rhombohedral ThLi8Se6 (#148) by r²SCAN → shortest Li–Se bond length 2.52 Å, shortest Th–Se bond length 2.90 Å
tetragonal PtPd4Ni5 (#123) by r²SCAN → shortest Ni–Pd bond length 2.61 Å, shortest Ni–Pt bond length 2.61 Å
orthorhombic InAgTi4 (#65) by r²SCAN → nearest-neighbour Ti–Ti distance 2.81 Å, shortest Ag–In bond length 2.83 Å
KBaCo2Br8 (P-1) by r2SCAN+U+rVV10 → shortest Co–Br bond length 2.40 Å, shortest K–Br bond length 3.16 Å, shortest Ba–Br bond length 3.26 Å